Computed values

Within LAK on r2SCAN geometries, 3C-SiC (F-43m) with Ti on 3.12% of the C sites (1.5×10²¹ cm⁻³) (periodic array of neutral dopants, at the undoped r2SCAN lattice, site symmetry 3m, no spin-orbit coupling) (remark: not checked against measurements) is found to have a computed mean energy of the lowest dopant-induced gap band relative to the valence-band maximum of 1.27 eV, a computed bottom of the lowest dopant-induced band in the gap, with respect to the VBM of 1.09 eV, a computed E_top − E_VBM of the lowest in-gap impurity band of 1.41 eV, an occupation of the lowest impurity band in the band gap of 100 %, a Ti weight of the lowest impurity band in the band gap of 45 % and a Ti neighbor projection of the lowest in-gap impurity band of 22 %.
MgZnO2 (Pmc21) with Hf on 12.5% of the Mg sites (2.6×10²¹ cm⁻³) (ordered alloy, periodic array of neutral dopants, at the undoped r2SCAN lattice, site symmetry m, no spin-orbit coupling) was studied in HSE06 on r2SCAN geometries (remark: not checked against measurements; the host is distorted throughout the cell), where its computed mean energy of the lowest dopant-induced gap band relative to the valence-band maximum equals 0.12 eV, its computed bottom of the lowest dopant-induced band in the gap, with respect to the VBM equals 0.02 eV, its computed E_top − E_VBM of the lowest in-gap impurity band equals 0.20 eV, its occupation of the lowest impurity band in the band gap equals 100 %, its Hf weight of the lowest impurity band in the band gap equals 0.0 % and its Hf neighbor projection of the lowest in-gap impurity band equals 3 %.